{"compound": "oxygen adlayer formed by exposing Ti(0001) to 100 langmuirs of O₂ at 300 K", "method": "BEEF-vdW (VASP)", "E_ads of the last O atoms [eV]": -4.21, "mean adsorption energy of oxygen [eV]": -5.20}
{"compound": "S jump along Si²⁺-O-Si³⁺ at SiO₂/Si(110) (interface model C, across site 28, ∠Si-O-Si = 144°)", "method": "r²SCAN (VASP, relaxed, repeats: 2x1x1)", "formation energy referenced to the atom in crystalline Si [eV]": 0.49}
{"compound": "a-Ti₀.₅₀Si₀.₅₀/Si (contact sample 2, dopant: Al_Si, plane 3, site 1, NN: 4 Si)", "method": "r²SCAN (our DFT code, on VASP's structure)", "segregation energy E_seg from the bulk [eV]": -1.07, "ΔSBH for electrons [eV]": 0.250}
{"compound": "O₂ on O-covered Rh(111) (θO = 3/4 ML)", "method": "r²SCAN (our DFT code, free layers: 2, k points: 12, layers: 4)", "E_act (O₂ diss.) [eV]": 1.2, "dissociative ΔE_ads of O₂ [eV]": -1.54, "work function prior to adsorption of O₂ [eV]": 6.61}
{"compound": "B jump along Si(0)-Si(2+)-O in model B of the SiO₂/Si(001) interface (entry 20, with Si-Si distance 2.36 Å and Si-O-Si angle 142°)", "method": "HSE06 (CP2K, on relaxed structures, arrangements: 3)", "formation energy referenced to the atom in crystalline Si [eV]": 2.81}
{"compound": "oxygen on Ag(111) at +2% strain", "method": "BEEF-vdW (VASP, free layers: 2, k points: 12, layers: 4)", "adsorption energy of atomic oxygen at 1/4 monolayer coverage [eV]": -0.34, "vertical vibrational frequency of oxygen at a coverage of 1/4 monolayer [cm-1]": 324}
{"compound": "Li diffusion via the O-Si⁴⁺-O path at the SiO₂/Si(001) interface (model A, +1.0% strain, q = +1, around 30, ∠Si-O-Si = 161° and 154°)", "method": "HSE06 (VASP, on relaxed structures, cutoff ev: 600, force limit: 0.02)", "migration energy barrier [eV]": 0.94}
{"compound": "a Σ9(114) grain boundary in Mo with O in hole 1 and O in hole 3", "method": "r²SCAN (VASP, on a learned potential's structure, cutoff ev: 450, mesh ang: 32, semicore: True)", "per-defect segregation energy [eV]": -2.47, "boundary energy γ [J/m2]": -1.62}
{"compound": "Σ11(113) boundary in Cu with one C interstitial (site 1) per 3-fold supercell", "method": "r²SCAN (CP2K, on a learned potential's structure, mesh ang: 44, transmission mesh ang: 220)", "specific GB resistivity γ [fΩ m²]": 0.444}
{"compound": "interstitial Se in the amorphous film of an a-Hf₀.₅₀Si₀.₅₀/Si contact (site 3, 2 Hf and 5 Si neighbors, sample 4)", "method": "a tunnelling model on HSE06 with spin–orbit coupling", "log10(ρc [Ω·cm²])": -9.26}
{"compound": "a Σ9(221) grain boundary in Cu with S in hole 1", "method": "LDA (CP2K, on a learned potential's structure)", "specific GB resistivity γ [fΩ m²]": 0.703}
{"compound": "Pb hopping along Si²⁺-S(for O)-Si³⁺ at a rough Si(001)/SiO2 interface (across 22: Si-O-Si 150°)", "method": "HSE06 (CP2K, on relaxed structures, arrangements: 3)", "reaction energy ΔE for the diffusion step [eV]": -0.890}